[DFT (r2SCAN)] amorphous In-Ga-Zn oxide (In:Ga:Zn = 2:3:1), O atom (bonded to 1 In and 2 Ga; 3.67 Å from the defect) at an O vacancy (charge +2; the missing O was bonded to 1 In and 2 Ga; nearest metals Ga at 2.2 Å, In at 2.2 Å, Ga at 2.8 Å, Zn at 3.0 Å and In at 3.1 Å) (remark: such values missed their lab check; a learned potential made the glass): nuclear quadrupole coupling constant C_Q of ¹⁷O = 5.49 MHz, η (EFG) = 0.39
[r2SCAN ΔSCF] monoclinic HfO2(001) between TaN(001) electrodes, Hf atom (bonded to 4 O at 1.97 to 2.20 Å and 1 C at 2.19 Å; bonded to the added C; 2.9 Å into the monoclinic HfO2(001) from the electrode's outer plane) at C on O's site (2.2 Å into the monoclinic HfO2(001) from the electrode's outer plane) in a stack (remark: atoms' shifts narrowly missed their lab check; one small model of the interface; the stack has a lower, rebuilt form; without the defect, a final state screened by an electron from the metal, up to 1 eV under the poorly screened one; a final state screened by an electron from the metal, up to 1 eV under the poorly screened one; the frozen core made Hf's shifts 21% too large in test molecules): Hf 4f core-level shift (CLS) referenced to the same atom in the defect-free cell = -0.55 eV